Formula & Space group & System & Theory & Remark & Result & measured \\
\hline
Bi4Fe3ScO12 & C2 & - & DFT-r2SCAN & - & formation energy -1.72 eV/atom & - \\
In$_{3}$Ag$_{3}$Mg & R$\bar{3}$ & - & DFT-r2SCAN & - & theoretical band gap 0.00 eV & - \\
double perovskite WCoBa$_{2}$O$_{6}$ & - & - & DFT-r2SCAN & - & formation energy -2.63 eV/atom & - \\
Ba10Bi4O3 & I4/mmm & (001) surface & DFT-r2SCAN & - & surface energy 0.29 J/m2 & - \\
NaZn(OH)3 & P42bc & gap: HSE06, wavelength: 589, thickness: 500 & r²SCAN+rVV10 with independent particles and HSE06's gap, where absorption reaches 1 per μm & by direct transitions alone, 0.11 eV above the indirect gap & photon energy at which absorption reaches 1 per μm 5.37 eV & - \\
Ti2TaC & C2/m & - & DFT-r2SCAN & - & volume 14.3 Å³/atom & - \\
GaDy$_{3}$S$_{6}$ & Cmc2$_{1}$ & - & fully quasi-harmonic phonons in HSE06 (with r²SCAN's k-mesh correction) & - & mean linear thermal expansion at 300 K in the full quasi-harmonic approximation by HSE06 11.0 10⁻⁶/K & - \\
BaS3 & P-421m & - & DFT-r2SCAN & - & lattice thermal conductivity in its best direction at 300 K by the Boltzmann equation in r2SCAN 1.83 W/(m K) & - \\
MgCN$_{2}$ & R$\bar{3}$m & temperature: 300 & Boltzmann equation in the hybrid HSE06 & - & mean lattice thermal conductivity at 300 K by the Boltzmann equation in HSE06 21.74 W/(m K); lattice thermal conductivity in its worst direction at 300 K by the Boltzmann equation in HSE06 19.50 W/(m K); ratio of the best direction's lattice thermal conductivity to the worst's at 300 K by the Boltzmann equation in HSE06 1.35; mean width of the phonons, as a share of their frequency, at 300 K by the Boltzmann equation in HSE06 1.24 %; share of the lattice thermal conductivity that is tunnelling between modes at 300 K by the Boltzmann equation in HSE06 1.22 % & - \\
ZrBr & R$\bar{3}$m & - & optB86b-vdW & - & magnetic moment 0.00 μB/atom & - \\
olivine Cd$_{2}$GeO$_{4}$ & - & - & DFT-r2SCAN & - & electronic permittivity by r2SCAN 3.84 & - \\
NaLuTe2 & R-3m & - & DFT-HSE06 & - & theoretical band gap 1.88 eV & - \\
zinc blende BeSe & - & - & DFT-HSE06 & - & theoretical band gap 3.47 eV & band gap = 4.3 eV (adamantine, 300 K) \\
SnCaBa & Pnma & temperature: 600, carriers: holes, doping: 19 & DFT-r2SCAN & - & mobility of holes at 600 K by AMSET along the second-best axis 8 cm²/(V s); share of polar phonons in the pure crystal's scattering of holes at 600 K 91 %; rate at which polar phonons scatter holes in the pure crystal at 600 K 222.0 per ps; mobility with 10¹⁹ holes per cm³ at 600 K by AMSET 5 cm²/(V s); conductivity with 10¹⁹ holes per cm³ at 600 K by AMSET 9 S/cm; peak power factor with holes at 600 K by AMSET along the best axis 10.4 μW/(cm K²) & - \\
Ti$_{2}$RaO$_{5}$ & C2 & - & DFT-HSE06 & - & theoretical band gap 3.75 eV & - \\
LaBa$_{3}$O$_{4}$ & R$\bar{3}$m & - & r²SCAN+rVV10 & - & shear modulus 44 GPa; Young's modulus 115 GPa & - \\
(231) AlFe$_{4}$ surface & I4/m & - & DFT-r2SCAN & - & surface energy 2.35 J/m2 & - \\
MgVB4 & P6/mmm & - & DFT-r2SCAN & - & magnetic moment 0.00 μB/atom & - \\
YZrSn & I4/mmm & (001) surface & DFT-r2SCAN & - & surface energy 0.80 J/m2 & - \\
InTi$_{2}$N MAX phase & - & - & r²SCAN, for the best-conducting or the mean polarisation & above a zero of ε1 at 0.75 eV that is too damped to count & energy of the lowest plasmon for the best-conducting or the mean polarisation 14.45 eV & - \\
Cu$_{3}$RhCa$_{2}$ & R$\bar{3}$m & - & DFT-r2SCAN & - & bulk modulus 90 GPa & - \\
scheelite-type WSrO$_{4}$ & - & - & DFT-HSE06 & - & magnetic moment 0.00 μB/atom & - \\
SnCu$_{2}$Te$_{3}$ & Imm2 & - & r²SCAN+rVV10 & - & magnetic moment 0.00 μB/atom & - \\
ZnPo & F$\bar{4}$3m & - & DFT-r2SCAN & - & electron-phonon coupling λ with 0.05 holes per atom in r2SCAN 0.208; logarithmic mean energy of the phonons that couple with 0.05 holes per atom in r2SCAN 8.1 meV; superconducting temperature by anisotropic theory with 0.05 holes per atom in r2SCAN 0.0 K; superconducting temperature with 0.05 holes per atom in r2SCAN 0.0 K & - \\
SnPd$_{2}$Sr$_{2}$ & Fdd2 & - & DFT-r2SCAN & - & theoretical band gap 0.00 eV & - \\
TlBiF4 & P21/m & - & PBE0, of the electrons alone, at long wavelengths & - & birefringence 0.141; refractive index 1.811 & - \\
NbTaO$_{5}$ & Pnma & - & DFT-HSE06 & without LO-TO splitting & highest zone-center phonon 1040 cm-1 & - \\
hafnon (HfSiO$_{4}$) & - & - & DFT-PBEsol & - & bulk modulus 229 GPa & - \\
(10$\bar{1}$0) Hf$_{5}$BSb$_{3}$ surface & P6$_{3}$/mcm & - & DFT-r2SCAN & - & work function 4.09 eV & - \\
Rb2CdO2 & Pbcn & - & DFT-r2SCAN & - & density 4.94 g/cm³; energy above competing phases -23 meV/atom; cohesive energy 2.90 eV/atom & - \\
In$_{4}$GeS$_{3}$ & I4/mmm & - & DFT-r2SCAN & - & theoretical band gap 0.00 eV & - \\
ZnTiF6 & R-3 & - & DFT-r2SCAN & - & formation energy -3.29 eV/atom & - \\